Within HSE06 on r2SCAN geometries, an O atom (bonded to 2 In and 1 Zn; to 2 In and 2 Zn without the defect; 3.78 Å from the defect) at an O vacancy holding two H (charge +2; as one H on metal and a hydroxyl; the missing O was bonded to 2 Ga and 1 Zn; nearest metals Ga at 1.8 Å, Zn at 1.9 Å, Ga at 2.4 Å, In at 2.8 Å and Zn at 3.6 Å) in amorphous InGaZnO4 (cooled at 270 K/ps) (remark: such values missed their lab check; a learned potential made the glass; includes a lasting rearrangement of the glass) is found to have an oxygen-17 quadrupolar coupling C_Q of 4.87 MHz.
Si-terminated hexagonal MoSi₂(10-11) with adsorbed CH₂NH was studied in rev-vdW-DF2 (remark: this method missed its lab check on binding energies), where its harmonic Gibbs free energy of adsorption at 10 Pa and 200 °C equals -0.73 eV, its harmonic Gibbs free energy of adsorption at 10 Pa and 300 °C equals -0.45 eV and its harmonic Gibbs free energy of adsorption at 10 Pa and 400 °C equals -0.18 eV.
An O atom (neighbours Ga at 1.81 Å (which has 3 O), Ga at 1.83 Å (4 O), In at 2.18 Å (6 O); 3.02 Å from the defect) at an O vacancy (charge +1; the missing O was bonded to 1 Ga and 3 Zn; nearest metals Ga at 1.8 Å, Zn at 1.9 Å, Zn at 2.4 Å, Zn at 2.4 Å and Zn at 3.3 Å) in In-Ga-Zn oxide (amorphous, 2:1:3 metal atomic ratio) was studied in HSE06 on r2SCAN geometries (remark: not checked against measurements; a learned potential made the glass; it may ionize in a larger cell; this form is never the stable one in HSE06), where its ¹⁷O isotropic hyperfine coupling constant equals -20.2 MHz, its principal ¹⁷O hyperfine coupling constant of smallest magnitude equals -10.0 MHz, its ¹⁷O hyperfine tensor eigenvalue of second-largest magnitude equals -10.4 MHz and its largest-magnitude principal component of the oxygen-17 hyperfine interaction equals -40.1 MHz.
Ce-substituted InGaZnO₄ (R3m, 25% of the In sublattice, 3.1×10²¹ cm⁻³) (gallium and zinc occupying different crystal layers, neutral dopant superlattice, r2SCAN cell parameters of the undoped host, SOC excluded) was studied in LAK on r2SCAN geometries (remark: not checked against measurements; dopant states pin the Fermi level, so the carrier count is an estimate), where its net magnetisation per impurity atom equals 0.82 μB, its spin magnetic moment at the Ce site equals 0.85 μB and its local magnetic moment on the neighbors of Ce equals -0.05 μB.
CBrI₂⁻ formation by electron attachment to gas-phase CBr₂I₂ with loss of a neutral bromine atom was studied in B2GP-PLYP-D3(BJ)//ωB97X-D3(BJ) (remark: not checked against measurements), where its thermochemical threshold E_th(0 K) equals -0.12 eV.
Within transition-state theory with Eckart tunneling on PBE0-D3(BJ)//ωB97X-D3(BJ), the gas-phase addition pathway from MoO₂Br₂ + SiH₂Cl₂ to MoO(SiH₂ClO)Br₂Cl (remark: not checked against measurements; may be far slower at low pressure) is found to have a log10(k_∞/cm³ molecule⁻¹ s⁻¹) at 100 °C of -25.1, a log10(k_∞/cm³ molecule⁻¹ s⁻¹) at 200 °C of -23.0, a log10(k_∞/cm³ molecule⁻¹ s⁻¹) at 300 °C of -21.7 and a log10(k_∞/cm³ molecule⁻¹ s⁻¹) at 400 °C of -20.7.
Within r2SCAN with semicore states, an O atom (bonded to 1 Ga and 2 Zn at 1.85 to 1.98 Å) in non-crystalline Ga-Zn oxide of metal composition Ga:Zn = 1:5 (sample 1, generated by quenching, no defect introduced) (remark: such values missed their lab check; a learned potential made the glass) is found to have an oxygen-17 quadrupolar coupling C_Q of 4.68 MHz.
MoOI₂ adsorbed on the Si-terminated Mo₃Si(110) surface was studied in detailed balance with unit sticking on rev-vdW-DF2 (remark: this method missed its lab check on binding energies), where its desorption rate constant at 200 °C, log10(k/s⁻¹) equals -30.5, its desorption rate constant at 300 °C, log10(k/s⁻¹) equals -21.8 and its desorption rate constant at 400 °C, log10(k/s⁻¹) equals -15.8.
Within HSE06+rVV10 on r2SCAN+rVV10 geometries, one Ga atom on free-standing graphene with a four-atom hole (one C and its three neighbours) whose 6 rim atoms each carry one H (remark: not checked against measurements) is found to have an E_b for penetration through the sheet, from the landing site of 1.65 eV.
An O atom (bonded to 2 In and 2 Ga; 3.56 Å from the defect) at an O vacancy holding one H (charge -1; as H on metal; the missing O was bonded to 3 In; nearest metals In at 1.8 Å, In at 1.9 Å, In at 2.1 Å, Ga at 3.5 Å and In at 3.7 Å) in amorphous In-Ga-Zn oxide (In:Ga:Zn = 3:1:1) was studied in HSE06 on r2SCAN geometries (remark: such values missed their lab check; a learned potential made the glass; it may ionize in a larger cell; metals trap two of the electrons, and in HSE06 such forms are almost never as stable as charge +1), where its oxygen-17 quadrupolar coupling C_Q equals 3.90 MHz.
Within r²SCAN, WSi₂ [No. 139] (C11b-type structure, tensile axis [001], uniaxial stress state) is found to have a stored elastic energy at 1% elongation of 2.3 meV per atom, a stored elastic energy at 2.5% elongation of 13.4 meV per atom, a stored elastic energy at 5% elongation of 49.4 meV per atom and a stored elastic energy at 7.5% elongation of 102.2 meV per atom.
Within r2SCAN on r2SCAN+rVV10 geometries, an F atom (bonded to Mo; F-Mo 1.86 Å) of intact adsorbed MoF6 on (110) surface of molybdenum with a 2×1 superstructure of oxygen in threefold hollows at half-monolayer coverage (at a coverage of 0.89/nm²) (remark: partly dissociated, with a bond stretched by over 18%; at best metastable, as a reacted form is lower; a bond of the surface opens) is found to have a ground-state partial charge on F from Bader analysis of -0.59 e, a final-state Bader charge of F, including the core-hole charge of 0.03 e and an extra electrons in the adsorbate's Bader volumes with the core hole relative to the ground state (overestimate of charge transfer) of 0.76.
Within RPBE, model 2 of the a-SiO₂/a-InGaZnO₄ interface with a nearby oxygen vacancy (5.4 Å into the amorphous SiO2 from interface 1, total charge 0, reaction: Si-Si + HF → Si-F + H-Si) (remark: one path at one site in one model; not checked against measurements) is found to have an activation energy of the forward reaction of 1.87 eV, an E_TS − E_FS of 2.27 eV and an energy difference between final and initial states, E_f − E_i of -0.40 eV.
Within ωB97M-V/SMD//B3LYP-D4, the first intermediate in the aqueous cleavage of the Si-Si bond of SiH2(SiH3)-SiH3 (a cluster model of silicon) by OH⁻ (3 further explicit waters, etchant at 1 mol/L, associative path; at this point: adduct) is found to have a Si-Si WBO (bond to leaving group) of 0.96, an IAO-derived charge of the silicon center of 0.40 e, a leaving-silicon IAO charge of 0.34 e and a Wiberg index of the Si–O bond just formed of 0.35.
Within r2SCAN with HSE06 band edges, a B_O center in cubic Y₂O₃ [No. 206] (remark: an unsure finite-size correction; a charge may not be stable; such peaks were too low in GaN) is found to have a luminescence peak if a centre of charge +4 captures an electron radiatively of 1.56 eV.
A vacancy of P in zinc-blende GaP [F-43m] (charge +2, spin 1/2, about C3v symmetry, nucleus: Ga with 3 P at 2.31 Å, 4.32 Å from the atom with the most spin) was studied in HSE (remark: this charge is never the stable one; the isotropic part lacks core polarization), where its isotropic hyperfine parameter a(⁶⁹Ga) equals 35.0 MHz and its b(⁶⁹Ga) (axial hf term, A∥ = a + 2b) equals 23.5 MHz.
a free-standing (010) slab of monoclinic (P21/c) ZrO₂ with 6 cation layers (double-sided HCl adsorption, 2 per side per 27 Å² cell) was studied in r2SCAN+rVV10 (remark: not checked against measurements), where its surface formation energy (mean of both faces, relative to the crystal and free HCl at 0 K) equals -0.17 J m⁻², its energy with respect to the bulk monoclinic (P21/c) phase and isolated HCl at 0 K equals -46.3 meV per cation and its ΔE_ads per HCl vs. the bare slab (exothermic if negative) equals -1.478 eV.
a free-standing HfO₂ slab (parent phase: polar orthorhombic Pca21, orientation: (011), cation layers: 8) (bulk polarization along c, 1×2 supercell, F⁻ bound to the positive termination and F in place of O on the negative one, 3 of each per 74 Å² cell) was studied in r2SCAN+rVV10 (remark: not checked against measurements; it may have no barrier to the lower form; only metastable), where its mean Bader charge of the cations in cation layer 7 from the face the polarization points toward equals 2.66 e and its mean Bader charge of the cations in cation layer 8 from the face the polarization points toward equals 2.63 e.
substitutional Os on the W site in freestanding 2H-WS₂ monolayer was studied in r2SCAN+rVV10 (remark: a lower bound, as the guest's own compounds aren't counted; not checked against measurements), where its defect formation energy in the neutral charge state, W-rich limit, hcp Os reference equals 3.37 eV and its defect formation energy in the neutral charge state, S-rich limit, hcp Os reference equals 0.82 eV.
The reaction Cl* + H* → HCl(g) (recombinative desorption) at the two atoms of one dimer (Si-Cl and Ge-H) on H-terminated Si₀.₅Ge₀.₅(001)-(2×1) apart from the reaction site, pseudomorphically strained to Si (−2.0%) (lateral cell area of 2.36 nm²) was studied in RPBE//r2SCAN+rVV10 (remark: r2SCAN+rVV10 missed its lab check on barriers; no saddle was found; one random arrangement of the alloy), where its barrier height equals 1.92 eV.
an isolated system of one neutral selenium atom and one neutral tin atom (lowest electronic state found, unrestricted calculation) was studied in scalar-relativistic LDA (remark: unlike r2SCAN's), where its number of spin-up minus spin-down electrons with the atoms 0.3 Å apart equals 0.00, its number of spin-up minus spin-down electrons with the atoms 0.45 Å apart equals 2 and its number of spin-up minus spin-down electrons with the atoms 0.5 Å apart equals 2.
The reaction Ru* + 2 Hacac(g) → Ru(acac)2(g) + H2(g) at the added Ru atom (originally bonded to 3 Ru) on Ru(0001) with an adatom (1.57 nm² cell) was studied in rev-vdW-DF2//r2SCAN+rVV10 (remark: not checked against measurements; its electronic state is in doubt), where its ΔE_overall per atom removed equals 0.85 eV.
the reaction NH* + O* → OH* + N* on Si-terminated C54-TiSi2(111) was studied in rev-vdW-DF2 (remark: not checked against measurements), where its reaction energy with each species adsorbed separately equals 0.36 eV.
Within LC-ωPBE-D3(BJ)/SMD//B3LYP-D4, Si–C scission (cluster: Si(OH)₃-CH₃, model for: low-k OSG, etchant: HF, solvent: water) (3 additional explicit H₂O, etchant at 1 mol L⁻¹, associative reaction path) (remark: this method missed its lab check) is found to have an activation free energy at 25 °C (largest rise from the reactants or any earlier minimum) of 165.0 kJ/mol and a log10 k (Eyring, per bond, k in s⁻¹, 25 °C, 1 M etchant) of -16.1.